| crystal | space group | case | functional | remark | net magnetization [Bohr magnetons per atom] |
|---|---|---|---|---|---|
| CrNi₂Al₃ | P4/mmm, #123 | (001) biaxial strain, ε = -1% | DFT-PBEsol | not the ground state | 0.00 |
| MgV2TaO6 | R3 | - | DFT-PBEsol | - | 0.50 |
| MgMnRh₂ | R3̄m, #166 | - | HSEsol | - | 0.00 |
| HfZrCo2Au2Zn2 | P-4m2 | - | TM | - | 0.40 |
| BaSrZrMnO₆ | F4̄3m, #216 | parallel spin alignment | v2-sregTM | - | 0.30 |
| Mn3FeB3C | Pm | - | DFT-PBEsol | - | 0.79 |
| V3Mn4Si | R-3m | - | MS-PBEl | doubtful | 0.13 |
| RuNi₅ | Amm2, #38 | - | DFT-r2SCAN | - | 0.80 |
| CrIr3 | Pm-3m | +1.5% uniaxial strain along [111], other dimensions held | DFT-r2SCAN | - | 0.33 |
| Co2GaGe | Fm-3m | +1.5% uniaxial strain along [111] | SCAN | - | 0.36 |
| IrRh₂Co₂Ni₃ | Fmmm, #69 | - | DFT-r2SCAN | - | 1.05 |
| Cs₃RbRhO₄ | Cm, #8 | +5.4% shear, axes [010] and [100] | M08-HX | - | 0.33 |
| AlB2-type CrB₂ | P6/mmm, #191 | [0001] axis strained uniaxially by -0.5% | LAK | - | 0.00 |
| TiIrCo₄ | F4̄3m, #216 | [001] axis strained uniaxially by -1.2% | DFT-PBEsol | - | 0.98 |
| TiNi₇ | P6̄m2, #187 | - | DFT-HSE06 | - | 0.44 |
| ZnCoO₂ | Pmmm, #47 | - | LDA+U | - | 0.00 |